DFT results

## reduced-density amorphous InGaZnO<sub>4</sub> (ρ = 5.53 g cm⁻³), In atom (with a share of the trapped electrons; neighbours O at 2.09, 2.23, 2.31 and 2.42 Å; nearest metal Zn at 2.79 Å; 1.69 Å from the defect) at an O vacancy holding one H (charge -1; as H on metal; the missing O was bonded to 2 In and 1 Zn; nearest metals Zn at 1.7 Å, In at 1.7 Å, In at 2.3 Å, Zn at 3.2 Å and In at 3.3 Å)
r²SCAN results
remark: not checked against measurements; a learned potential made the glass; metals trap two of the electrons, and in HSE06 such forms are almost never as stable as charge +1; without the cell's charged background, about 0.2 eV higher per unit of positive charge; with the core hole its sign may differ
ΔE<sub>B</sub>(In 1s, initial state) with respect to the pristine-film In average: 0.07 eV
In 1s BE shift (initial state only, same atom, defective minus pristine): 0.03 eV